SrCaY2Sc4Si4S4 (P21/m)
functional: DFT-r2SCAN
formation energy: -1.60 eV/atom

LiThCu4 (F-43m)
functional: DFT-r2SCAN
formation energy: -0.12 eV/atom